With PET-OMat-S (machine-learned potential), we obtain for tetragonal Co4Mn3Pt (space group P-4m2) an E_form of -0.01 eV atom⁻¹. Calculations on Hf7TiC2N2 (space group Pmm2) with BEEF-vdW yield an E_form of -0.91 eV atom⁻¹. Calculations on Pb2SnSSe2 (space group Imm2) with DFT-PBEsol yield an E_form of -0.51 eV atom⁻¹. Calculations on cubic ClFH8P2 (space group F-43m) with DFT-HSE06 yield an E_form of -0.33 eV atom⁻¹. With DFT-r2SCAN, we obtain for monoclinic BeCuGaSe3 (space group Cm) (Cm configuration, 57% heteroatomic pairs) an E_form of -0.64 eV atom⁻¹. Calculations on Hf2TiS2Se4 (space group P3m1) with r2SCAN+D3(BJ) yield an E_form of -1.57 eV atom⁻¹. Calculations on hexagonal Al3BRh6Y2 (space group P-6m2) with DFT (LDA) (remark: doubtful: it includes the strain energy of another functional's geometry) yield an E_form of -0.79 eV atom⁻¹. With DFT-r2SCAN, we obtain for cubic Ni2SbZr (space group Fm-3m) (remark: doubtful: it includes the strain energy of another functional's geometry) an E_form of -0.44 eV atom⁻¹. With DFT-PBEsol, we obtain for Ba3SrNi2Bi2O12 (space group P-4m2) an E_form of -1.73 eV atom⁻¹. Calculations on monoclinic Au2ClF3 (space group C2) with DFT (LDA) (remark: doubtful: it includes the strain energy of another functional's geometry) yield an E_form of -0.74 eV atom⁻¹. Calculations on cubic AsTe (space group Fm-3m) with DFT-r2SCAN yield an E_form of 0.14 eV atom⁻¹. Calculations on HfMo3N4 (space group C2/m) with PET-MAD-S 1.6 (machine-learned potential) yield an E_form of -0.81 eV atom⁻¹.